Calculated properties

La5Ta2O12 (C2/m) by SevenNet-l3i5 (machine-learned potential) => bulk modulus 135 GPa
TiAgCu (I4mm) by BEEF-vdW => calculated band gap 0.00 eV
Sr2Sc2O5 (C2/m), at 2.5 GPa by PBEsol => static permittivity 16.4
NbFeSb (niobium iron antimonide) (F-43m) by r2SCAN => volume 17.3 Å³ per atom
Na4BaSb2 (R-3m) by PET-OMat-S+D3(BJ) (machine-learned potential) => lowest optical phonon at the zone centre (negative if imaginary) 56.84 cm⁻¹
LaCu2InO4 (P-3m1), -1.5% biaxial strain in the (0001) plane by r2SCAN => lowest optical phonon at the zone centre (negative if imaginary) 30.85 cm⁻¹
Na2Ga2OSe3 (C2) by mTASK => hole mass (harmonic mean over directions) 1.374 m_e
CsInBr2 (R-3m) by LDA => mean electron mass 0.45 electron masses
NbVRh2Pt2Zn2 (C222) by OFR2 => density of states within about 0.2 eV of the Fermi level 0.450 states/eV per atom, spin polarisation near the Fermi level 31.01 %, largest spin moment on one atom 0.713 μB
GaAl4N2P3 (I-4m2) by PBEsol => volume 15.7 Å³ per atom
K2CaGeO4 (I-4) by SevenNet-l3i5 (machine-learned potential) => lowest optical phonon at the zone centre (negative if imaginary) 71.29 cm⁻¹
LaCo2SbAs (Fmm2) by PBEsol => volume 18.1 Å³ per atom
AgInSnSe4 (I-4) by PBEsol (remark: without LO-TO splitting) => top optical phonon 231 cm⁻¹
BeAg2I4 (I-42m) by r2SCAN => energy of formation -0.60 eV per atom
Sc2Hf2O7 (C2/m), lattice fixed to that of In2Hf2O7 by PBEsol => calculated band gap 4.23 eV
CuTlTe2 (I-42d), -0.5% biaxial strain in the (001) plane by r2SCAN => lattice constant a 6.275 Å, lattice constant c 12.73 Å, density 6.930 g/cm³, mean distance to the nearest neighbour 2.657 Å, shortest distance from Te to its first shell of neighbours 2.573 Å, longest distance from Te to its first shell of neighbours 2.573 Å